Simulation summary

## Zn2SeS in P3m1, No. 156
r2SCAN results
cell length a: 3.903 Å
c-axis lattice parameter: 12.82 Å
crystallographic density D_x: 4.747 g cm⁻³
mean nearest-neighbour distance: 2.373 Å
shortest interatomic distance d_min: 2.334 Å

## NaLiIn2Te4 in I422
PET-MAD-S 1.6 (machine-learned potential) results
remark: doubtful: the cell and its end members may not have kept one structure
ΔH_mix relative to NaInTe2 (I4/mcm) and LiInTe2 (I4/mcm): 2.904 meV atom⁻¹

## MnP (manganese monophosphide), (001)-oriented slab, about 9 Å thick, with B for the outermost P
PBE results
DOS within ~0.2 eV of E_F: 0.772 states/eV per atom
DOS spin polarization near E_F: -26.96 %
largest atomic spin magnetic moment: 1.912 μ_B

## rhombohedral CsGeBr3 in R3m, Al substituting for Ge, 1 in 7
LDA results
remark: doubtful: it includes the strain energy of another functional's geometry
substitution energy E_sub: -0.7 eV

## WMoO6 in Pmc21, No. 26, nanosheet, 2 layers
r²SCAN+rVV10 results
remark: doubtful
ionization potential: 9.1 eV

## Hf2TiVO8 in Cm
PBE results
ΔE_f: -3.1 eV per atom

## tetragonal Cs2AgF4
r2SCAN results
DOS within ~0.2 eV of E_F: 0.477 states/eV per atom

## GaSe, neutral Ga vacancy in a sheet, 36-atom cell
HSE06 results
remark: doubtful
total magnetic moment per cell: 1 μ_B

## Sb4PO4Cl in C2/m, No. 12
HSE06@PBE results
calculated band gap: 0.6 eV

## CdZn2S2Se in I-4m2, No. 119, (100) surface plane, 9.9 Å film
HSE06@PBE results
conduction band minimum below the vacuum level: 3.8 eV

## H2MnO2, neutral missing O atom in a sheet, 35-atom cell, from the pure elements
PBEsol results
remark: not the ground state
defect formation energy: 3.5 eV

## SnGeS2Se2 in Pm, No. 6, nanosheet, 1 layer
vdW-DF-C09 results
remark: doubtful
conduction band minimum below the vacuum level: 5.5 eV